Calculated properties

Compound, System, Functional, Remark, "Energy change from the bare film (per H2O taken up, negative if favorable) [eV]"
"slab model of the orthorhombic Pca21 HfO2 (111) surface (free-standing, 5 cation layers)", "bulk P along [001], H2O surface density of 5 per 45 Å² on each of the two faces", one-shot HSE06 on r2SCAN+rVV10 orbitals and geometries, the same calculation in r2SCAN+rVV10 missed its lab check; includes the effect of the field from its faces' net charge, -0.898
"t-ZrO2 (001) slab in vacuum (P42/nmc, 6 cation layers)", "indexed with a = 3.6 Å, b = 3.6 Å, c = 5.2 Å, coverage of 1 H2O per 26 Å² on each surface", one-shot HSE06 on r2SCAN+rVV10 orbitals and geometries, "the same calculation in r2SCAN+rVV10 missed its lab check; the film left that phase as it relaxed, and what it became depends on the search", -1.659